First-principles data

## PtAg3 (No. 221)
DFT-HSE06 results
average DOS within approximately ±0.2 eV of the Fermi level: 0.256 states/eV per atom
average vF: 10.98 10⁵ m/s

## Ti2CuAg3 (No. 187), -0.75% isotropic strain within the (11-20) plane
DFT-HSE06 results
average DOS within approximately ±0.2 eV of the Fermi level: 0.574 states/eV per atom
energy difference ΔE with respect to the unstrained lattice: 1.245 meV per atom
average in-plane stress (σxx + σyy)/2 (tensile > 0): -1.774 GPa

## Ta2ZrWC2 (No. 156)
DFT (LDA) results
average DOS within approximately ±0.2 eV of the Fermi level: 0.296 states/eV per atom

## SrAg2Al (No. 166)
DFT-r2SCAN results
average DOS within approximately ±0.2 eV of the Fermi level: 0.462 states/eV per atom
average vF: 7.478 10⁵ m/s
isotropically averaged Drude plasma energy: 6.039 eV
ωp (basal plane): 7.075 eV
direction-averaged ρλ: 12.52 10⁻¹⁶ Ω m²
resistivity–mean free path product in the basal plane: 9.491 10⁻¹⁶ Ω m²

## ordered Zr0.5Ti0.5Te2 (No. 10)
LDA (VWN) results
remark: doubtful
average DOS within approximately ±0.2 eV of the Fermi level: 0.377 states/eV per atom

## CaLi2 (No. 227)
DFT (LDA) results
average DOS within approximately ±0.2 eV of the Fermi level: 0.854 states/eV per atom

## Sb4AlP4As (No. 119)
DFT-HSE06 results
average DOS within approximately ±0.2 eV of the Fermi level: 0.281 states/eV per atom

## CdCoNiPb (No. 216), at the lattice parameters of CdRhNiPb
DFT-PBEsol results
average DOS within approximately ±0.2 eV of the Fermi level: 0.740 states/eV per atom
average vF: 3.389 10⁵ m/s
spin polarization near the Fermi level: -41.90 %
maximum atom-resolved spin moment: 1.150 μ_B